substitutional C on the O site plus added F near the a-SiO2/a-InGaZnO4 heterointerface (interface model 2), 2.0 Å into the amorphous InGaZnO4 from interface 1 / TASK (remark: one site in one model; the glass itself may hold the carrier; includes a wider rearrangement of the stack; the same calculation in HSE06 missed its lab check) / defect level (+3/+1) above E_V of a-InGaZnO4 1.82 eV